Simulation summary

Calculations on a (100)-oriented Au5Na3S4 surface [Ccc2, orthorhombic] with DFT-r2SCAN yield a surface energy of 0.32 J/m2.

Calculations on a (001)-oriented Cr3FeTb4O12 surface [P2_1/c, monoclinic] with r2SCAN+rVV10 yield a surface energy of 1.92 J/m2.

Calculations on a (001)-oriented Ga9Rh2Sc surface [I4/m, tetragonal] with DFT-r2SCAN yield a surface energy of 0.88 J/m2.

With DFT-r2SCAN, we obtain for a (100)-oriented CoPaGe surface [F-43m, cubic] (ISPIN = 1) a surface energy of 1.47 J/m2.

With DFT-PBEsol, we obtain for a (021)-oriented NbTi2N4 surface [Cmmm, orthorhombic] a surface energy of 1.27 J/m2.

With DFT-r2SCAN, we obtain for the (111) surface of ScZrNi4B4C2 [P4mm] (no spin) a surface energy of 2.01 J/m2.

With DFT-r2SCAN, we obtain for the (0001) surface of LiHf3B8 [P6/mmm] a surface energy of 0.81 J/m2.

With DFT-r2SCAN, we obtain for a (100)-oriented D03 CoFe3 surface a surface energy of 2.74 J/m2.

Calculations on the (-111) surface of Y5Th3B20 [P1] with DFT-r2SCAN yield a surface energy of 1.61 J/m2.

With r2SCAN+rVV10, we obtain for the (010) surface of Tl4SrPbTi2S8 [P2] a surface energy of 0.35 J/m2.

With r2SCAN+rVV10, we obtain for a (210)-oriented AuCs2H2I surface [P4/mmm, tetragonal] a surface energy of 0.27 J/m2.

Calculations on a (02-21)-oriented Zn7Ta6 surface [R-3m, rhombohedral] with DFT-r2SCAN yield a surface energy of 2.43 J/m2.